Simulation summary

When the reaction C2H2* + O* → CHC* + OH* on Rh(111) is calculated with RPBE//rev-vdW-DF2, the energy barrier measured from the isolated adsorbed reactants is 1.84 eV.
We ran RPBE//rev-vdW-DF2 on the reaction of adsorbed NH₃ with adsorbed O to give adsorbed NH₂ and adsorbed OH on Mo(110) pre-covered with 8.0 O atoms per nm² (1.12 nm² cell) and found that its energy barrier measured from the isolated adsorbed reactants is 1.17 eV, its Ea of the reverse step, with the products adsorbed apart as the reference is 0.69 eV and its transition-state energy relative to that on the clean surface, both referenced to the gas phase is 0.74 eV.
We ran rev-vdW-DF2 on the reaction of adsorbed RuCl₂(CO)₃ with adsorbed BH₂ to form adsorbed RuCl(CO)₃ and BH₂Cl on Ru(0001) (remark: this method missed its lab check; only an estimate, as no saddle converged) and found that its energy barrier measured from the isolated adsorbed reactants is 0.48 eV.
We ran RPBE//rev-vdW-DF2 on the reaction Ir(Cp)* + O* → Ir(cyclo[CCHCHCHCH])* + OH* on Ir(211) and found that its energy barrier measured from the isolated adsorbed reactants is 1.24 eV.